First-principles data

TaCrN2 (P-6)
functional: PBEsol
electronic density of states near the Fermi level (within about 0.4 eV): 0.458 states/eV per atom
spin polarization near the Fermi level: 55.67 %
highest spin moment of any atom: 1.371 μ_B

hexagonal La2O3(0001) slab (P-3m1), film thickness 18.1 Å
functional: LDA
remark: doubtful: it includes the strain energy of another functional's geometry
surface energy γ: 0.94 J/m^2

ordered Sn0.2Ge0.8Te(0 1 0) slab (Cm), film thickness 8.4 Å
functional: PBE
remark: doubtful: it includes the strain energy of another functional's geometry
surface energy γ: 0.18 J/m^2

B2 AuZn(1 1 0) slab (Pm-3m), film thickness 13.5 Å
functional: PBE
theoretical electronic band gap: 0.00 eV
experimental value: bulk AuZn (CsCl type, Pm-3m): band gap = 0 eV (a metal, no gap)

sinoite (Si2N2O), O-site As, site fraction 1/6
functional: PBEsol+D3
net spin magnetization integrated over the cell: 1 μ_B
highest spin moment of any atom: 0.300 μ_B

Pa3Sb4 (I-43d)
functional: PBEsol
electronic density of states near the Fermi level (within about 0.4 eV): 2.144 states/eV per atom
arithmetic mean of the Voigt and Reuss shear moduli: 49.34 GPa
VRH Young's modulus: 127.1 GPa
stiffness matrix element C11: 182.4 GPa
stiffness matrix element C12: 58.94 GPa
stiffness matrix element C44: 42.46 GPa

ordered CuS0.5Te0.5 (P4mm), atomically thin sheet, 4 monolayers
functional: optB86b-vdW
electronic density of states near the Fermi level (within about 0.2 eV): 0.614 states/eV per atom

Si7Ge2C2Sn3 (Cm)
functional: PBE
mass per unit volume: 4.218 g/cm3
mean NN distance: 2.192 Å
lattice parameter a: 17.04 Å
cell length b: 3.868 Å
unit-cell parameter c: 9.301 Å
lattice angle β of the conventional cell: 112.0 °

NbSSe (R3m), atomically thin sheet, 3 monolayers
functional: PBE+D3(BJ)
cleavage energy E_cl: 0.62 J/m^2

WSSe (R3m), atomically thin sheet, 4 monolayers
functional: r²SCAN
remark: doubtful
IP: 5.79 eV

β-MoSi2(11-20) slab, film thickness 6.1 Å
functional: r²SCAN+D3(BJ)
surface energy γ: 2.70 J/m^2

W3S5Te (Cm), atomically thin sheet, 1-layer
functional: HSE06@PBE
theoretical electronic band gap: 2.14 eV

TiTaNbC3 (I4mm)
functional: PBEsol
remark: doubtful: it includes the strain energy of another functional's geometry
E_form: -0.78 eV per atom

RuPdSi4(11-20) slab (R-3m), film thickness 6.1 Å
functional: r²SCAN
remark: doubtful: it includes the strain energy of another functional's geometry
surface energy γ: 1.29 J/m^2

Ba2HgBi2 (Ibam)
functional: MACE-MPA-0 (machine-learned potential)
volume per atom: 41.3 Å³ per atom

HfO2 (P42/nmc), (100) surface, 16.2 Å film
functional: PBE
mean NN distance: 2.049 Å
film thickness (nucleus to nucleus): 14.78 Å
shortest nearest-neighbor distance: 2.012 Å